Calculated properties

1. Co2 Fe5 Sn1 (space group I4/mmm, tetragonal): GGA-PBEsol frequency of the lowest Γ-point optical mode (negative values denote imaginary frequencies) 101.6 cm-1